First-principles data

When a Pt_Rh center in RhTaO4 (P2/c, monoclinic) (substituted fraction x = 1/4) is calculated with DFT (r2SCAN), the substitution energy is 2.08 eV.
We ran DFT (r2SCAN) on InAlGaP2As (C2) and found that its bulk modulus is 77 GPa.
When Tl4Cr2F2I5Cl (C2/m, monoclinic) is calculated with hybrid DFT (HSE06) (remark: doubtful: it includes the strain energy of another functional's geometry), the Tl2CrFCl3–Tl2CrFI3 mixing energy (Immm endmembers as reference) is 3.591 meV per atom.
We ran DFT-PBEsol on NbVNi12In2 (I4/mmm, tetragonal) and found that its theoretical E_g is 0.00 eV.
When Sr2ScPt4Zn3 (C222, orthorhombic) is calculated with vdW-DF3-opt1, the N(E) within ~0.4 eV of E_F is 0.439 states/eV per atom.
We ran DFT (LDA) on a S_O center in rutile-type IrO2 (substituted fraction x = 1/16) and found that its N(E) within ~0.4 eV of E_F is 0.462 states/eV per atom.
We ran DFT (r2SCAN) on a Zn_i (q = 0) center in BaCuZn2 (R-3m, rhombohedral) (relative to the pure elements, supercell of 32 atoms) and found that its defect formation enthalpy ΔH_f is 0.22 eV.
When BeZnTe2 (I-42d) is calculated with PET-OMAD-S+D3(BJ) (machine-learned potential), the E_f is -0.30 eV per atom.
We ran BEEF-vdW on a V_Au (q = 0) center (site 2 of 3) in Pd2Au5Ag (Pbam, orthorhombic) (relative to the pure elements, supercell of 32 atoms) (remark: doubtful: it includes the strain energy of another functional's geometry) and found that its defect formation enthalpy ΔH_f is 0.69 eV.
When a V_Te (q = 0) center (site 5 of 5) in MgZn5SeTe5 (P3m1, trigonal) (36-atom host supercell) is calculated with DFT-PBEsol, the mean radial shift ⟨Δr⟩ of the defect's first neighbours (negative if inward) is -0.292 angstrom and the largest displacement of a host atom is 0.921 angstrom.
When a neutral Bi-on-Na antisite (site 1 of 2) in Na2BiInSe4 (P2/m) (32-atom cell) is calculated with DFT (r2SCAN), the theoretical maximum gap around the Fermi energy is 0.844 eV.
We ran r2SCAN+rVV10 on BaIrP (Cmce, orthorhombic) and found that its theoretical E_g is 0.00 eV.